1. C54 titanium disilicide, +0.5% (001) biaxial strain: r2SCAN density of states N(E) averaged over approximately EF ± 0.2 eV 0.343 states/eV per atom
2. fluorite-type nickel disilicide, under uniaxial strain of -1.5% in the [001] direction: r2SCAN density of states N(E) averaged over approximately EF ± 0.2 eV 0.272 states/eV per atom, average Fermi velocity 6.601 10⁵ m/s